Relaxed structures from a DFT study of In on Zn's site in MgZn3Se4 (P-43m)

They can include metastable forms and reference structures, such as a clean host or a free molecule. Learned potentials proposed many of the starting structures, and made any amorphous part.

A periodic cell (InMg6Se24Zn17, charge +1), relaxed in r2SCAN with forces of up to 0.21 eV/Å left:
48
Lattice="-5.7376 -5.7376 5.7376 -5.7376 5.7376 5.7376 -5.7376 0 -11.4751" pbc="T T T"
Se -7.273 1.403 -7.147
Zn -8.568 -2.835 -5.778
Mg -5.707 -0.036 -5.698
Zn -8.646 2.9 -5.699
Se -9.94 -4.334 -4.328
Se -7.209 -1.483 -4.254
Se -10.012 1.465 -4.258
In -11.476 -2.867 -2.869
Zn -8.559 0.036 -2.892
Zn -2.87 -0.004 -2.87
Zn -11.476 2.867 -2.869
Zn -5.729 2.864 -2.866
Se -7.204 -4.267 -1.469
Se -4.265 -1.461 -1.466
Se -12.941 1.465 -1.479
Se -7.199 1.482 -1.467
Se -10.008 4.261 -1.472
Se -9.944 -1.411 -1.403
Zn -8.553 -2.901 0.047
Mg -11.493 0.045 0.041
Mg -5.739 0 -0.005
Zn -8.604 2.867 0.006
Se -10.004 -4.263 1.47
Se -12.932 -1.48 1.463
Se -7.197 -1.458 1.48
Se -9.999 1.482 1.481
Se -4.274 1.468 1.47
Se -7.212 4.275 1.467
Zn -2.921 -0.05 2.829
Zn -5.748 -2.874 2.865
Zn -14.294 -0.05 2.909
Zn -8.608 -0.003 2.869
Zn -11.46 2.866 2.887
Zn -5.754 2.867 2.851
Se -7.212 -4.264 4.268
Se -10.019 -1.458 4.258
Se -4.286 -1.479 4.275
Se -7.215 1.482 4.255
Se -4.269 4.255 4.256
Zn -8.664 -2.904 5.689
Mg -11.478 0 5.743
Mg -5.725 0.044 5.699
Zn -8.61 2.866 5.73
Mg -5.771 5.703 5.701
Se -7.274 -1.412 7.141
Se -10.017 1.482 7.203
Se -7.209 4.261 7.21
Zn -8.658 0.037 8.628

A periodic cell (InMg6Se24Zn17, charge -1), relaxed in r2SCAN:
48
Lattice="-5.7376 -5.7376 5.7376 -5.7376 5.7376 5.7376 -5.7376 0 -11.4751" pbc="T T T"
Se -7.221 -1.489 -9.945
Zn -8.592 0.013 -8.531
Se -7.141 1.558 -7.329
Se -9.978 -1.441 -7.079
Mg -5.773 0.03 -5.827
Zn -8.611 2.781 -5.817
Zn -8.535 -2.936 -5.724
Mg -11.482 5.681 -5.686
Se -9.762 -4.541 -4.364
Se -7.188 -1.454 -4.267
Se -9.996 1.416 -4.276
Se -4.22 1.366 -4.299
In -11.249 -2.329 -3.409
Zn -5.736 2.775 -3.001
Zn -11.432 2.828 -2.89
Zn -5.737 -2.851 -2.843
Zn -8.583 -0.009 -2.814
Zn -2.826 -0.039 -2.847
Se -12.888 1.421 -1.494
Se -7.163 1.487 -1.473
Se -9.992 4.244 -1.473
Se -4.255 -1.469 -1.438
Se -9.76 -1.386 -1.191
Mg -5.784 -0.045 0.013
Zn -8.591 2.866 -0.005
Zn -8.469 -2.94 0.111
Mg -11.44 -0.01 0.052
Se -12.923 -1.581 1.392
Se -7.175 4.276 1.445
Se -4.325 1.389 1.496
Se -10.004 1.517 1.498
Se -7.198 -1.437 1.589
Zn -5.772 2.843 2.846
Zn -14.198 -0.126 2.905
Zn -8.646 0.026 2.916
Zn -5.783 -2.755 3.035
Se -10.124 -1.527 4.118
Se -7.22 -4.287 4.342
Se -12.86 1.42 4.308
Se -7.218 1.497 4.285
Se -4.341 4.214 4.281
Zn -8.821 -2.965 5.651
Mg -5.856 -0.069 5.847
Mg -11.321 -0.025 5.785
Zn -8.617 2.854 5.797
Se -7.956 -1.073 6.813
Se -10.139 1.635 7.313
Zn -8.798 0.093 8.71

A periodic cell (InMg6Se24Zn17, atomic moments summing to 0.7 μB), relaxed in r2SCAN:
48
Lattice="-5.7376 -5.7376 5.7376 -5.7376 5.7376 5.7376 -5.7376 0 -11.4751" pbc="T T T"
Se -10.039 -1.51 -7.169
Se -7.373 1.298 -7.064
Zn -8.551 -2.875 -5.769
Mg -5.727 -0.044 -5.692
Zn -8.668 2.863 -5.706
Se -9.836 -4.45 -4.415
Se -7.208 -1.491 -4.239
Se -10.03 1.461 -4.233
In -11.47 -2.861 -2.874
Zn -2.87 -0.029 -2.87
Zn -8.545 0.051 -2.865
Zn -11.476 2.883 -2.87
Zn -5.735 -2.869 -2.835
Se -7.202 -4.278 -1.458
Se -4.277 -1.458 -1.45
Se -12.922 1.464 -1.504
Se -7.165 1.512 -1.468
Se -10.004 4.271 -1.468
Se -9.832 -1.307 -1.292
Mg -5.752 0.004 0.001
Mg -11.484 0.058 0.045
Zn -8.604 2.872 -0.004
Zn -8.538 -2.877 0.062
Se -12.915 -1.513 1.435
Se -9.981 -4.288 1.462
Se -1.476 -1.465 1.471
Se -7.177 -1.448 1.517
Se -10.003 1.509 1.489
Se -4.272 1.457 1.457
Se -7.199 4.277 1.451
Zn -11.447 -2.882 2.832
Zn -5.739 2.865 2.832
Zn -5.767 -2.88 2.904
Zn -14.271 -0.071 2.882
Zn -2.943 -0.067 2.861
Zn -8.609 0.021 2.868
Se -10.04 -1.446 4.22
Se -7.212 1.508 4.246
Se -4.274 4.247 4.24
Se -7.234 -4.287 4.274
Zn -8.679 -2.877 5.673
Mg -11.465 0.005 5.737
Mg -5.737 0.056 5.696
Zn -8.61 2.872 5.74
Mg -5.754 5.693 5.693
Se -7.389 -1.309 7.036
Se -10.049 1.513 7.204
Zn -8.674 0.053 8.607

A periodic cell (InMg6Se24Zn17, charge -1), relaxed in r2SCAN:
48
Lattice="-5.7376 -5.7376 5.7376 -5.7376 5.7376 5.7376 -5.7376 0 -11.4751" pbc="T T T"
Se -7.404 1.275 -7.235
Se -9.977 -1.581 -7.134
Mg -5.75 -0.046 -5.861
Zn -8.653 2.786 -5.799
Zn -8.539 -2.992 -5.718
Mg -11.454 5.706 -5.682
Se -7.125 -1.522 -4.332
Se -10.067 1.411 -4.313
Se -10.017 -4.249 -4.234
Zn -8.401 0.13 -3.049
Zn -2.932 -0.052 -2.893
Zn -11.509 2.828 -2.894
In -11.45 -2.419 -2.415
Se -7.055 1.718 -1.676
Se -9.985 4.251 -1.579
Se -12.895 1.37 -1.51
Se -4.355 -1.452 -1.445
Se -8.95 -0.92 -0.961
Mg -11.25 -0.13 -0.205
Mg -6.157 -0.103 -0.128
Zn -8.582 2.85 -0.105
Zn -8.379 -2.996 0.091
Se -12.918 -1.444 1.261
Se -9.998 -4.311 1.355
Se -4.457 1.348 1.356
Se -9.978 1.482 1.422
Se -7.241 4.253 1.437
Se -7.07 -1.615 1.707
Zn -11.364 -2.711 2.654
Zn -14.301 -0.025 2.748
Zn -3.04 -0.095 2.779
Zn -8.553 0.01 2.815
Zn -11.418 2.832 2.849
Zn -5.74 2.849 2.815
Zn -5.677 -3.022 3.046
Se -9.985 -1.437 4.173
Se -12.881 1.379 4.208
Se -7.216 1.499 4.248
Se -4.288 4.251 4.234
Se -7.257 -4.404 4.306
Zn -8.762 -2.993 5.651
Mg -11.454 -0.065 5.716
Mg -5.804 -0.07 5.676
Zn -8.659 2.864 5.716
Se -7.399 -1.508 7.004
Se -10.031 1.438 7.2
Se -7.245 4.226 7.192
Zn -8.606 -0.051 8.528

A periodic cell (InMg6Se24Zn17, charge -1), relaxed in r2SCAN:
48
Lattice="-5.7376 -5.7376 5.7376 -5.7376 5.7376 5.7376 -5.7376 0 -11.4751" pbc="T T T"
Zn -8.523 0.042 -8.53
Se -7.061 1.588 -7.355
Se -9.918 -1.442 -7.111
Mg -5.772 0.052 -5.809
Zn -8.527 2.79 -5.838
Zn -8.502 -2.954 -5.743
Mg -11.48 5.664 -5.718
Mg -11.512 -0.061 -5.633
Se -9.746 -4.586 -4.401
Se -7.178 -1.452 -4.262
Se -4.221 1.386 -4.259
Se -9.938 1.46 -4.281
Se -12.936 4.248 -4.218
In -10.906 -2.21 -3.5
Zn -5.7 2.811 -2.933
Zn -11.392 2.853 -2.902
Zn -5.729 -2.82 -2.823
Zn -8.565 0.003 -2.801
Zn -2.822 -0.02 -2.819
Se -12.86 1.426 -1.526
Se -7.168 -4.284 -1.439
Se -4.246 -1.458 -1.413
Se -7.142 1.497 -1.443
Se -9.986 4.243 -1.43
Se -9.748 -1.321 -1.115
Mg -5.769 -0.038 0.044
Zn -8.585 2.857 0.028
Zn -8.483 -2.923 0.149
Mg -11.462 0.033 0.085
Se -12.886 -1.57 1.43
Se -4.297 1.399 1.508
Se -9.999 1.524 1.541
Se -7.183 4.269 1.483
Se -7.172 -1.447 1.616
Zn -14.216 -0.154 2.916
Zn -8.618 0.031 2.935
Zn -5.74 2.843 2.868
Zn -5.72 -2.773 3.026
Se -10.091 -1.477 4.194
Se -7.206 -4.26 4.347
Se -7.187 1.484 4.313
Se -4.298 4.211 4.281
Zn -8.785 -2.92 5.698
Mg -11.419 0 5.779
Zn -8.597 2.857 5.796
Se -7.709 -1.236 6.991
Se -10.107 1.589 7.273
Zn -8.766 0.077 8.674

A periodic cell (InMg12Se48Zn35, charge +1), relaxed in r2SCAN:
96
Lattice="5.7376 11.4751 5.7376 5.7376 5.7376 -11.4751 -5.7376 11.4751 -5.7376" pbc="T T T"
Se 1.466 15.743 -12.947
Zn 2.869 14.346 -11.475
Mg 0.033 17.163 -11.42
Zn 2.925 20.04 -11.415
Se 4.198 10.079 -10.075
Se 1.46 12.953 -10.014
Se -1.482 15.732 -9.993
Se 4.266 15.741 -10.013
Se 1.471 18.681 -9.996
Se 4.281 21.488 -9.994
In 5.745 8.614 -8.601
Zn 2.82 11.529 -8.566
Zn -0.001 14.341 -8.602
Zn 5.734 14.354 -8.61
Zn 2.876 17.198 -8.603
Zn -0.001 20.075 -8.587
Zn 5.734 20.065 -8.604
Zn 2.866 22.948 -8.599
Zn 5.733 25.806 -8.607
Se 1.472 9.999 -7.208
Se -1.458 12.929 -7.215
Se 4.273 12.949 -7.206
Se 1.47 15.735 -7.211
Se 7.204 15.744 -7.209
Se 4.268 18.674 -7.209
Se 1.47 21.477 -7.208
Se 7.197 21.486 -7.216
Se 4.267 24.421 -7.203
Se 4.203 7.139 -7.133
Se 7.288 10.081 -7.13
Zn -2.814 14.375 -5.788
Zn 8.556 20.045 -5.787
Zn 2.821 8.641 -5.677
Mg 0.009 11.475 -5.735
Mg 5.708 11.523 -5.684
Zn 2.862 14.344 -5.732
Zn 8.595 14.345 -5.746
Mg 0.011 17.21 -5.745
Mg 5.73 17.204 -5.739
Zn 2.867 20.072 -5.744
Mg 5.729 22.947 -5.737
Se 1.458 7.195 -4.256
Se -1.457 9.997 -4.279
Se 4.273 10.002 -4.258
Se -4.195 12.872 -4.335
Se 1.471 12.938 -4.268
Se 7.214 12.959 -4.254
Se -1.462 15.74 -4.268
Se 4.266 15.737 -4.269
Se 10.006 15.74 -4.268
Se 1.47 18.674 -4.275
Se 7.204 18.68 -4.266
Se 4.268 21.473 -4.274
Zn 2.868 5.733 -2.861
Zn 0 8.607 -2.867
Zn 2.86 11.47 -2.86
Zn 0.016 14.34 -2.869
Zn 5.718 14.337 -2.86
Zn 2.863 17.204 -2.874
Zn 8.557 17.159 -2.898
Zn -2.809 17.268 -2.908
Zn 0.009 20.077 -2.886
Zn 5.722 20.078 -2.868
Zn 2.868 22.941 -2.881
Zn -2.809 11.422 -2.828
Se 1.466 4.261 -1.468
Se -1.48 7.215 -1.479
Se 4.265 7.198 -1.464
Se 1.466 9.998 -1.471
Se -1.458 12.942 -1.464
Se 4.263 12.932 -1.467
Se 1.47 15.739 -1.472
Se 7.193 15.733 -1.458
Se -1.452 18.694 -1.462
Se 4.268 18.674 -1.473
Se 1.482 21.469 -1.481
Mg 0.033 5.788 -0.047
Zn 2.874 8.61 -0.007
Mg 0.012 11.466 0.006
Mg 5.736 11.467 -0.001
Zn 2.865 14.335 -0.006
Zn 8.599 14.332 0.005
Mg 0.014 17.209 -0.001
Mg 5.726 17.208 0.004
Zn 2.872 20.069 -0.006
Se 1.47 7.212 1.471
Se 4.268 10 1.468
Se 1.468 12.942 1.469
Se 7.201 12.938 1.471
Se 4.264 15.736 1.468
Se 1.47 18.684 1.469
Zn 2.864 11.465 2.858
Zn 5.734 14.34 2.856
Zn 2.869 17.206 2.858
Se 4.267 12.942 4.265
Mg 5.71 11.425 5.688

A periodic cell (InMg12Se48Zn35, atomic moments summing to 0.7 μB), relaxed in r2SCAN:
96
Lattice="5.7376 11.4751 5.7376 5.7376 5.7376 -11.4751 -5.7376 11.4751 -5.7376" pbc="T T T"
Se 4.243 12.955 -12.955
Se 1.467 15.752 -12.95
Zn 2.864 14.351 -11.481
Mg 0.005 17.169 -11.422
Zn 2.926 20.078 -11.421
Se 4.111 10.152 -10.141
Se 1.442 12.975 -10.031
Se -1.492 15.721 -9.982
Se 4.274 15.739 -10.009
Se 1.479 18.682 -9.998
Se 4.303 21.497 -9.971
In 5.743 8.569 -8.593
Zn 2.802 11.529 -8.594
Zn 0.004 14.349 -8.615
Zn 5.733 14.341 -8.604
Zn 2.878 17.201 -8.608
Zn 0.002 20.078 -8.601
Zn 5.734 20.06 -8.604
Zn 8.596 22.944 -8.612
Zn 2.876 22.959 -8.594
Zn 5.734 25.822 -8.61
Se 1.46 9.996 -7.204
Se -1.427 12.921 -7.247
Se 4.265 12.947 -7.201
Se 1.475 15.743 -7.209
Se 7.204 15.738 -7.204
Se 4.274 18.664 -7.206
Se 9.998 18.671 -7.208
Se 1.476 21.48 -7.207
Se 7.173 21.483 -7.233
Se 4.27 24.43 -7.2
Se 7.374 10.169 -7.056
Se 4.07 7.036 -7.033
Zn -2.797 14.345 -5.803
Zn 2.879 20.07 -5.753
Zn 8.549 20.07 -5.78
Zn 2.794 8.603 -5.664
Mg 0.009 11.473 -5.735
Mg 5.73 11.522 -5.682
Zn 2.865 14.345 -5.735
Zn 8.605 14.349 -5.734
Mg 0.013 17.208 -5.742
Mg 5.735 17.196 -5.735
Mg 5.733 22.951 -5.744
Se -4.076 12.78 -4.439
Se -1.432 9.967 -4.288
Se 4.261 10.003 -4.257
Se 1.474 12.942 -4.265
Se -1.455 15.749 -4.272
Se 4.266 15.737 -4.267
Se 10.003 15.75 -4.263
Se 1.485 18.672 -4.284
Se 7.194 18.666 -4.272
Se 4.275 21.469 -4.286
Se 1.428 7.178 -4.22
Se 7.219 12.972 -4.237
Zn 2.867 5.729 -2.854
Zn -0.008 8.595 -2.852
Zn -2.797 11.418 -2.862
Zn 2.857 11.465 -2.857
Zn 0.004 14.339 -2.872
Zn 5.707 14.328 -2.855
Zn 8.527 17.139 -2.863
Zn 2.863 17.201 -2.873
Zn -2.8 17.277 -2.872
Zn 0.027 20.078 -2.893
Zn 5.732 20.07 -2.875
Zn 2.879 22.94 -2.886
Se 1.465 4.256 -1.467
Se 4.277 7.202 -1.464
Se 1.465 9.999 -1.459
Se -1.453 12.94 -1.458
Se 4.256 12.925 -1.458
Se 1.468 15.74 -1.467
Se -1.42 18.724 -1.452
Se 4.271 18.663 -1.478
Se 1.495 21.456 -1.5
Se 7.151 15.7 -1.44
Mg 0.011 5.783 -0.035
Zn 2.88 8.608 -0.006
Mg 0.01 11.469 0.009
Mg 5.738 11.463 -0.003
Zn 2.859 14.333 -0.002
Zn 8.592 14.329 0.011
Mg 0.011 17.213 0.004
Mg 5.719 17.207 0.016
Zn 2.876 20.064 -0.011
Mg 0.002 22.899 -0.049
Se 1.482 7.218 1.472
Se 4.277 10.003 1.467
Se 1.473 12.935 1.474
Se 7.196 12.926 1.471
Se 4.254 15.729 1.473
Se 1.468 18.687 1.466
Zn 2.87 11.459 2.866
Zn 5.731 14.331 2.863

A periodic cell (InMg6Se24Zn17, charge +1), relaxed in HSE06 with forces of up to 0.14 eV/Å left:
48
Lattice="-5.7376 -5.7376 5.7376 -5.7376 5.7376 5.7376 -5.7376 0 -11.4751" pbc="T T T"
Se -7.28 1.386 -7.128
Zn -8.563 -2.833 -5.781
Mg -5.701 -0.039 -5.694
Zn -8.651 2.905 -5.696
Se -9.936 -4.351 -4.347
Se -7.203 -1.476 -4.26
Se -10.021 1.461 -4.265
In -11.476 -2.876 -2.869
Zn -8.553 0.049 -2.896
Zn -2.87 -0.017 -2.869
Zn -11.475 2.874 -2.869
Zn -5.728 2.864 -2.862
Se -7.196 -4.269 -1.466
Se -4.276 -1.459 -1.46
Se -12.931 1.462 -1.474
Se -7.192 1.478 -1.455
Se -10.012 4.262 -1.461
Se -9.935 -1.393 -1.392
Mg -11.494 0.046 0.047
Mg -5.738 -0.002 -0.003
Zn -8.6 2.871 0.008
Zn -8.557 -2.91 0.053
Se -10.007 -4.276 1.478
Se -12.931 -1.473 1.466
Se -7.197 -1.455 1.471
Se -9.998 1.476 1.475
Se -4.282 1.47 1.465
Se -7.203 4.278 1.46
Zn -2.917 -0.05 2.819
Zn -5.749 -2.873 2.862
Zn -14.299 -0.05 2.918
Zn -8.607 -0.002 2.868
Zn -11.456 2.868 2.882
Zn -5.76 2.868 2.855
Se -7.206 -4.276 4.26
Se -10.02 -1.454 4.267
Se -4.284 -1.472 4.274
Se -7.218 1.477 4.263
Se -4.277 4.262 4.261
Zn -8.659 -2.911 5.681
Mg -11.479 -0.002 5.743
Mg -5.725 0.045 5.693
Zn -8.615 2.872 5.728
Mg -5.778 5.698 5.697
Se -7.282 -1.395 7.131
Se -10.023 1.479 7.193
Se -7.203 4.26 7.201
Zn -8.663 0.048 8.634

A periodic cell (InMg6Se24Zn17, charge -1), relaxed in HSE06 with forces of up to 0.11 eV/Å left:
48
Lattice="-5.7376 -5.7376 5.7376 -5.7376 5.7376 5.7376 -5.7376 0 -11.4751" pbc="T T T"
Se -7.226 -1.486 -9.95
Zn -8.588 0.017 -8.526
Se -7.116 1.565 -7.344
Se -9.974 -1.443 -7.071
Mg -5.777 0.035 -5.83
Zn -8.603 2.772 -5.825
Zn -8.534 -2.943 -5.722
Mg -11.489 5.677 -5.686
Mg -11.581 -0.077 -5.622
Se -9.777 -4.545 -4.364
Se -7.183 -1.45 -4.279
Se -9.997 1.411 -4.277
Se -4.227 1.36 -4.301
In -11.25 -2.322 -3.423
Zn -5.743 2.775 -2.999
Zn -11.428 2.839 -2.894
Zn -5.739 -2.845 -2.846
Zn -8.585 -0.016 -2.816
Zn -2.827 -0.038 -2.843
Se -12.881 1.425 -1.496
Se -7.164 1.473 -1.469
Se -9.995 4.246 -1.456
Se -4.265 -1.46 -1.432
Se -9.776 -1.387 -1.189
Mg -5.787 -0.048 0.018
Zn -8.585 2.862 0
Zn -8.471 -2.944 0.11
Mg -11.449 -0.007 0.051
Se -12.925 -1.577 1.384
Se -7.168 4.285 1.44
Se -4.332 1.381 1.496
Se -10.014 1.51 1.488
Se -7.204 -1.433 1.588
Zn -14.203 -0.13 2.907
Zn -8.645 0.037 2.92
Zn -5.776 2.84 2.854
Zn -5.778 -2.756 3.032
Se -10.122 -1.522 4.118
Se -7.218 -4.286 4.346
Se -12.85 1.409 4.311
Se -7.205 1.481 4.306
Se -4.344 4.217 4.294
Zn -8.821 -2.96 5.657
Mg -11.311 -0.027 5.786
Zn -8.621 2.853 5.792
Se -7.953 -1.05 6.797
Se -10.135 1.629 7.306
Zn -8.796 0.097 8.712

A periodic cell (InMg6Se24Zn17, net moment 1 μB), relaxed in HSE06:
48
Lattice="-5.7376 -5.7376 5.7376 -5.7376 5.7376 5.7376 -5.7376 0 -11.4751" pbc="T T T"
Se -10.041 -1.507 -7.164
Se -7.354 1.302 -7.067
Zn -8.563 -2.879 -5.758
Mg -5.728 -0.054 -5.696
Zn -8.667 2.856 -5.706
Se -9.885 -4.421 -4.389
Se -7.206 -1.493 -4.238
Se -10.037 1.452 -4.236
Zn -2.872 -0.017 -2.87
Zn -8.541 0.05 -2.864
Zn -11.482 2.874 -2.864
Zn -5.734 -2.869 -2.83
In -11.486 -2.836 -2.849
Se -7.205 -4.284 -1.458
Se -12.927 1.455 -1.492
Se -7.157 1.511 -1.466
Se -10.008 4.271 -1.47
Se -4.276 -1.454 -1.448
Se -9.834 -1.31 -1.296
Mg -5.748 0.003 0.003
Mg -11.479 0.051 0.043
Zn -8.603 2.874 -0.009
Zn -8.537 -2.874 0.06
Se -12.922 -1.503 1.43
Se -7.203 4.284 1.449
Se -9.99 -4.289 1.451
Se -1.476 -1.467 1.475
Se -7.173 -1.446 1.516
Se -10.007 1.508 1.486
Se -4.273 1.456 1.458
Zn -11.451 -2.871 2.826
Zn -5.742 2.872 2.83
Zn -5.763 -2.878 2.907
Zn -14.288 -0.058 2.871
Zn -2.937 -0.063 2.868
Zn -8.605 0.024 2.867
Se -10.04 -1.444 4.219
Se -7.208 1.509 4.25
Se -4.277 4.247 4.246
Se -7.228 -4.291 4.284
Zn -8.677 -2.874 5.674
Mg -11.469 0.001 5.734
Mg -5.743 0.05 5.699
Zn -8.613 2.873 5.745
Mg -5.756 5.687 5.704
Se -7.379 -1.318 7.042
Se -10.055 1.506 7.203
Zn -8.672 0.046 8.605

A periodic cell (InMg6Se24Zn17, charge +1), relaxed in DD-RSH-CAM:
48
Lattice="-5.7376 -5.7376 5.7376 -5.7376 5.7376 5.7376 -5.7376 0 -11.4751" pbc="T T T"
Se -7.26 1.393 -7.137
Zn -8.566 -2.837 -5.777
Mg -5.704 -0.036 -5.699
Zn -8.648 2.901 -5.699
Se -9.956 -4.344 -4.338
Se -7.197 -1.47 -4.267
Se -10.026 1.453 -4.272
In -11.476 -2.879 -2.869
Zn -8.557 0.046 -2.895
Zn -2.87 -0.013 -2.869
Zn -11.475 2.872 -2.869
Zn -5.729 2.865 -2.862
Se -7.191 -4.274 -1.461
Se -4.281 -1.452 -1.454
Se -12.926 1.454 -1.467
Se -10.02 4.269 -1.457
Se -9.955 -1.401 -1.4
Se -7.188 1.471 -1.45
Zn -8.562 -2.908 0.049
Mg -11.493 0.041 0.042
Mg -5.737 -0.001 -0.003
Zn -8.601 2.871 0.007
Se -10.015 -4.281 1.469
Se -12.927 -1.467 1.458
Se -7.192 -1.45 1.463
Se -10.005 1.469 1.466
Se -4.286 1.464 1.461
Se -7.198 4.284 1.454
Zn -2.913 -0.045 2.822
Zn -5.748 -2.872 2.862
Zn -14.303 -0.045 2.915
Zn -8.607 0 2.868
Zn -11.456 2.868 2.881
Zn -5.76 2.868 2.856
Se -7.198 -4.281 4.268
Se -4.289 -1.466 4.281
Se -10.024 -1.448 4.274
Se -7.21 1.47 4.272
Se -4.282 4.268 4.268
Zn -8.654 -2.909 5.686
Mg -11.479 -0.001 5.742
Mg -5.726 0.04 5.697
Zn -8.614 2.873 5.73
Mg -5.775 5.701 5.701
Se -7.262 -1.404 7.139
Se -10.027 1.471 7.188
Se -7.196 4.268 7.196
Zn -8.659 0.045 8.632

A periodic cell (InMg6Se24Zn17, charge -1), relaxed in DD-RSH-CAM:
48
Lattice="-5.7376 -5.7376 5.7376 -5.7376 5.7376 5.7376 -5.7376 0 -11.4751" pbc="T T T"
Se -7.224 -1.481 -9.954
Zn -8.58 0.027 -8.522
Se -7.085 1.58 -7.359
Se -9.976 -1.433 -7.066
Mg -5.78 0.04 -5.837
Zn -8.597 2.769 -5.834
Zn -8.54 -2.944 -5.718
Mg -11.488 5.674 -5.681
Mg -11.579 -0.081 -5.616
Se -9.797 -4.544 -4.356
Se -7.178 -1.44 -4.289
Se -4.234 1.349 -4.308
Se -10 1.41 -4.286
In -11.247 -2.323 -3.424
Zn -5.746 2.772 -3.003
Zn -11.428 2.842 -2.896
Zn -5.741 -2.842 -2.847
Zn -8.593 -0.02 -2.818
Zn -2.826 -0.038 -2.842
Se -12.871 1.422 -1.488
Se -7.161 1.463 -1.465
Se -4.269 -1.456 -1.425
Se -10.004 4.252 -1.448
Se -9.795 -1.396 -1.189
Mg -5.787 -0.049 0.018
Zn -8.585 2.861 -0.001
Zn -8.473 -2.949 0.109
Mg -11.449 -0.009 0.051
Se -12.923 -1.569 1.376
Se -7.162 4.292 1.432
Se -4.334 1.371 1.492
Se -10.021 1.506 1.484
Se -7.203 -1.426 1.58
Zn -14.206 -0.128 2.91
Zn -8.644 0.041 2.923
Zn -5.774 2.84 2.851
Zn -5.779 -2.754 3.035
Se -10.13 -1.517 4.121
Se -12.844 1.403 4.315
Se -7.192 1.476 4.313
Se -4.35 4.22 4.3
Se -7.208 -4.295 4.355
Zn -8.821 -2.964 5.655
Mg -11.312 -0.026 5.784
Zn -8.62 2.848 5.792
Se -7.942 -1.059 6.807
Se -10.143 1.625 7.302
Zn -8.795 0.102 8.718

A periodic cell (InMg6Se24Zn17, net moment 1 μB), relaxed in DD-RSH-CAM with forces of up to 0.14 eV/Å left:
48
Lattice="-5.7376 -5.7376 5.7376 -5.7376 5.7376 5.7376 -5.7376 0 -11.4751" pbc="T T T"
Se -10.046 -1.499 -7.157
Se -7.333 1.307 -7.073
Zn -8.567 -2.88 -5.755
Mg -5.729 -0.053 -5.698
Zn -8.664 2.855 -5.709
Se -9.906 -4.414 -4.383
Se -7.2 -1.489 -4.243
Se -10.044 1.447 -4.243
Zn -8.545 0.049 -2.865
Zn -2.872 -0.015 -2.87
Zn -11.482 2.874 -2.863
Zn -5.734 -2.869 -2.827
In -11.487 -2.837 -2.848
Se -7.201 -4.291 -1.453
Se -12.921 1.449 -1.484
Se -7.151 1.504 -1.461
Se -10.014 4.278 -1.465
Se -4.281 -1.448 -1.441
Se -9.851 -1.314 -1.302
Mg -11.478 0.049 0.041
Mg -5.748 0.004 0.004
Zn -8.604 2.872 -0.01
Zn -8.54 -2.875 0.058
Se -9.997 -4.296 1.444
Se -12.917 -1.496 1.424
Se -7.198 4.289 1.441
Se -1.469 -1.461 1.469
Se -7.167 -1.44 1.509
Se -4.276 1.45 1.453
Se -10.015 1.502 1.481
Zn -11.451 -2.871 2.825
Zn -5.742 2.872 2.828
Zn -5.763 -2.879 2.908
Zn -14.292 -0.053 2.869
Zn -2.933 -0.059 2.869
Zn -8.605 0.027 2.866
Se -10.045 -1.438 4.226
Se -7.221 -4.299 4.292
Se -7.2 1.504 4.255
Se -4.283 4.252 4.251
Zn -8.673 -2.874 5.677
Mg -11.469 0.001 5.733
Mg -5.744 0.048 5.701
Zn -8.612 2.872 5.745
Mg -5.754 5.688 5.706
Se -7.36 -1.323 7.047
Se -10.06 1.498 7.198
Zn -8.668 0.045 8.607
